Computed values

DFT (PBEsol) run on Ti4Mo3, (10-11) thin film, t_film ≈ 11 Å, surface ∥ parent {433}_cubic, outermost Ti → Ta finished: mean NN distance = 2.629 angstrom, thickness between the outermost atoms = 10.35 angstrom, dNN between a substituted site and the rest of the film = 2.589 angstrom
r2SCAN meta-GGA run on Y3Cu4Si2 (space group C2/m), (001) surface, 7.7 Å film finished: mean NN distance = 2.491 angstrom, geometric slab thickness excluding atomic radii = 5.529 angstrom, minimum distance between any two atoms = 2.280 angstrom